reaction Cu(hfac)2* → Cu(hfac)* + hfac* on Al-terminated θ-CuAl2(001) precovered with 2.7 C2H5 per nm², 1.83 nm² cell, hfac: hexafluoroacetylacetonate
functional: optB88-vdW//rev-vdW-DF2
remark: the same calculation in rev-vdW-DF2 missed its lab check on clean surfaces' barriers; the surface itself rearranges; DFT didn't follow the whole path
TS energy vs. gas-phase reactant: -6.07 eV

Si2H6* dissociation into SiH3SiH2* + H* on the Ru(0001) surface at an acac coverage of 1.9 nm⁻², 1.59 nm² cell, acac: acetylacetonate
functional: optB88-vdW//rev-vdW-DF2
remark: the same calculation in rev-vdW-DF2 missed its lab check on clean surfaces' barriers
TS energy vs. gas-phase reactant: -4.30 eV